Computed values

[r²SCAN] Ta4CN3 in #221, N 1s core-level photoemission, reference: TiN, in space group 225: core-electron binding energy (CEBE) measured from the Fermi level = 398.30 eV, core-level shift = 1.13 eV, initial-state component of the XPS chemical shift = 1.16 eV, final-state contribution to the CLS = -0.03 eV
[r²SCAN] Sr5Pt2Ag in #140, Ag 3d core-level photoemission, reference: silver, in space group 225: core-electron binding energy (CEBE) measured from the Fermi level = 368.40 eV, core-level shift = 0.10 eV, initial-state component of the XPS chemical shift = 0.18 eV, final-state contribution to the CLS = -0.08 eV
[HSE06] ZrSnTe in #129, Te 3d5/2 core-level photoemission: core-electron binding energy (CEBE) measured from the Fermi level = 570.20 eV
[r²SCAN] TaNi2 in #139, Ni 2p core-level photoemission, reference: NiAl, in space group 221: core-electron binding energy (CEBE) measured from the Fermi level = 852.77 eV, core-level shift = -0.03 eV, initial-state component of the XPS chemical shift = 0.10 eV, final-state contribution to the CLS = -0.13 eV
[r²SCAN] La3MgIr2 in #72, Mg 2p core-level photoemission, reference: magnesium, in space group 194: core-electron binding energy (CEBE) measured from the Fermi level = 49.20 eV, core-level shift = -0.30 eV, initial-state component of the XPS chemical shift = -0.44 eV, final-state contribution to the CLS = 0.14 eV
[r²SCAN] Sc2AlSi2 in #127, Sc 2p core-level photoemission, reference: scandium, in space group 194: core-electron binding energy (CEBE) measured from the Fermi level = 398.63 eV, core-level shift = 0.33 eV, initial-state component of the XPS chemical shift = 0.06 eV, final-state contribution to the CLS = 0.27 eV
[r²SCAN] Ti7NbN8 in #225, Ti 2p core-level photoemission, reference: titanium, in space group 194: core-electron binding energy (CEBE) measured from the Fermi level = 454.80 eV, core-level shift = 1.00 eV, initial-state component of the XPS chemical shift = 1.10 eV, final-state contribution to the CLS = -0.10 eV
[r²SCAN] 1T-ZrTe2, Zr 3d core-level photoemission, reference: zirconium, in space group 194: core-electron binding energy (CEBE) measured from the Fermi level = 180.12 eV, core-level shift = 1.32 eV, initial-state component of the XPS chemical shift = 1.29 eV, final-state contribution to the CLS = 0.03 eV
[r²SCAN] Zr3Al3C5 in #194, Al 2p core-level photoemission, reference: aluminium, in space group 225: core-electron binding energy (CEBE) measured from the Fermi level = 72.94 eV, core-level shift = 0.24 eV, initial-state component of the XPS chemical shift = -0.68 eV, final-state contribution to the CLS = 0.93 eV
[HSE06] sudovikovite (PtSe2), Se 3d5/2 core-level photoemission: core-electron binding energy (CEBE) measured from the Fermi level = 54.03 eV
[HSE06] YRuGa3 in #221, Ru 3d5/2 core-level photoemission: core-electron binding energy (CEBE) measured from the Fermi level = 277.52 eV
[r²SCAN] MgSn4Te5 in #166, Te 3d core-level photoemission, reference: NiTe2, in space group 164: core-electron binding energy (CEBE) measured from the Fermi level = 573.01 eV, core-level shift = 0.39 eV, initial-state component of the XPS chemical shift = -0.13 eV, final-state contribution to the CLS = 0.52 eV
[HSE06] tetragonal YC2, C 1s core-level photoemission: core-electron binding energy (CEBE) measured from the Fermi level = 282.74 eV
[HSE06] Ti5Ge3 in #193, Ge 3d5/2 core-level photoemission: core-electron binding energy (CEBE) measured from the Fermi level = 28.23 eV
[HSE06] Y2AuSn in Amm2, Sn 3d5/2 core level: core-electron binding energy (CEBE) measured from the Fermi level = 481.67 eV
[r²SCAN] B20 PtAl, Al 2p core-level photoemission, reference: aluminium, in space group 225: core-electron binding energy (CEBE) measured from the Fermi level = 72.91 eV, core-level shift = 0.21 eV, initial-state component of the XPS chemical shift = -0.33 eV, final-state contribution to the CLS = 0.54 eV
[r²SCAN] Pd5B2 in C2/c, B 1s core level, reference: ZrB2, in space group 191: core-electron binding energy (CEBE) measured from the Fermi level = 188.52 eV, core-level shift = 0.62 eV, initial-state component of the XPS chemical shift = 1.08 eV, final-state contribution to the CLS = -0.45 eV
[r²SCAN] D8m V5Si3, V 2p core-level photoemission, reference: vanadium, in space group 229: core-electron binding energy (CEBE) measured from the Fermi level = 512.49 eV, core-level shift = 0.39 eV, initial-state component of the XPS chemical shift = 0.35 eV, final-state contribution to the CLS = 0.04 eV
[r²SCAN] Ta5N6 in P63/mcm, Ta 4f core level, reference: tantalum, in space group 229: core-electron binding energy (CEBE) measured from the Fermi level = 24.07 eV, core-level shift = 2.47 eV, initial-state component of the XPS chemical shift = 2.36 eV, final-state contribution to the CLS = 0.10 eV
[HSE06] Pt2Si in I4/mmm, Si 2p3/2 core level: core-electron binding energy (CEBE) measured from the Fermi level = 100.36 eV
[HSE06] Nb5Te4 in I4/m, Te 3d5/2 core level: core-electron binding energy (CEBE) measured from the Fermi level = 570.64 eV
[HSE06] GdNiSi2 in #63, Ni 2p3/2 core-level photoemission: core-electron binding energy (CEBE) measured from the Fermi level = 851.15 eV
[HSE06] Mo3B2 in #127, B 1s core-level photoemission: core-electron binding energy (CEBE) measured from the Fermi level = 188.28 eV